Computed values

| formula | space group | theory | remark | energy relative to the Ibam phase [meV per atom] |
|---|---|---|---|---|
| SiS₂ | P6₃/mmc | DFT-LDA | doubtful: it includes the strain energy of another functional's geometry | 437.6 |
| ilmenite-type ZnSiO₃ | R3̄ | AM05 | doubtful: it includes the strain energy of another functional's geometry | 62.47 |
| BeCl₂ | Fm3̄m | LDA (VWN) | doubtful: it includes the strain energy of another functional's geometry | 989.8 |
| high-temperature clinoenstatite (MgSiO₃) | C2/c | PBE+D3(BJ) | - | -72.78 |
| SiSe₂ | P3̄m1 | PET-OMat-S (machine-learned potential) | doubtful: it includes the strain energy of another functional's geometry | 118.0 |